## ZrO₂(1̄11) (monoclinic, hydroxylated, bridging OH at 4.5 nm⁻²), surface Zr atom (bonded to 6 O, and to O of the adsorbate; 1.6 Å below the adsorbate-free surface's top heavy atom) beside intact adsorbed N2O, surface concentration Γ = 0.75 nm⁻²
PBEsol ΔSCF on r2SCAN+rVV10 geometries results
remark: its lab check passed, but had no case like this; less sure for a transition metal in a compound
binding energy offset of the zirconium 3d5/2 photoemission peak from the substrate's own peak: -0.15 eV